Simulation summary

| formula | symmetry | method | remark | ΔH_f [eV atom⁻¹] | measured |
|---|---|---|---|---|---|
| ScCuNiSn | F-43m, No. 216 | PET-OMat-S (machine-learned potential) | - | -0.5 | - |
| Ta3HfC4 | Pmmm, No. 47 | SOGGA | - | -0.8 | - |
| Ba2SeH2 | I4/mmm, No. 139 | hybrid DFT (HSE06) | - | -1.2 | - |
| SrAu2Zn2 | I4/mmm, No. 139 | WC | - | -0.5 | - |
| LiGaSbH | P3m1, No. 156 | r2SCAN+D3(BJ) | doubtful: it includes the strain energy of another functional's geometry | -0.2 | - |
| ordered PbS0.25Te0.75 | C2/m, No. 12 | DFT (r2SCAN) | - | -0.5 | - |
| Zr2Sn | P63/mmc | DFT (PBEsol) | - | -0.6 | - |
| Ba2SnF8 | C2/m | PET-MAD-S 1.6 (machine-learned potential) | - | -3.6 | - |
| Zr3MoC2N2 | P-6m2 | rev-vdW-DF2 | - | -1.2 | - |
| Mg3Sc2Os | P4/mmm, No. 123 | WC | doubtful: it includes the strain energy of another functional's geometry | -0.2 | - |
| MgCd2Zn5Te8 | P3m1 | DFT (r2SCAN) | - | -0.6 | - |
| CaCu2GeS4 | I222, No. 23 | PET-OMat-S (machine-learned potential) | - | -0.7 | - |
| YWB4 | P6/mmm, No. 191 | RPA@r2SCAN | - | -0.5 | - |
| alpha-nickel sulphide | - | DFT (PBEsol) | - | -0.4 | formation enthalpy -92.8 kJ/mol (NiAs type, 298 K) |
| NaLiSrSiO4 | I-4 | MACE-MPA-0 (machine-learned potential) | - | -2.7 | - |
| zirconium digermanide | Fddd, No. 70 | SCAN | - | -0.6 | - |
| Rb2CdZnF6 | Fm-3m, No. 225 | DFT (r2SCAN) | - | -2.8 | - |
| Tl2AlH5 | P4/mmm, No. 123 | hybrid DFT (HSE06) | - | 0.2 | - |
| Sc2S2Se | R-3m, No. 166 | rVV10 | - | -1.9 | - |
| LaZrTaO6 | P-31c | DFT (r2SCAN) | - | -3.5 | - |
| Ti3S3SeTe2 | P31m, No. 157 | rVV10 | - | -1.1 | - |
| strontium bromoiodide | Pnma, No. 62 | DFT (PBEsol) | - | -2.1 | - |
| InAl3N2As2 | P3m1, No. 156 | DFT (r2SCAN) | - | -0.5 | - |
| FeTaSe3 | P21/m | rev-vdW-DF2 | not the ground state; doubtful: it includes the strain energy of another functional's geometry | -0.5 | - |